Crystal  Case  Functional  Remark  E_bind (> 0 if bound) relative to interstitial F 5.7 Å into amorphous HfO₂, EF at VBM (a-In₃GaZn₂O₈) [eV]  Eb (positive if bound) vs. interstitial F 5.7 Å into amorphous HfO₂, EF at mid-gap of amorphous In₃GaZn₂O₈ [eV]  Binding energy relative to interstitial F 5.7 Å into amorphous HfO₂, bound positive, Fermi level at the amorphous In₃GaZn₂O₈ conduction band edge [eV]
V_O with added F near the a-HfO₂/a-In₃GaZn₂O₈ interface  5.1 angstroms inside the HfO₂ (amorphous) from interface 1  r2SCAN  one site in one model; the defect moves or rebonds away from this site; a lower structure may be missing; not checked against measurements  1.20  1.20  1.20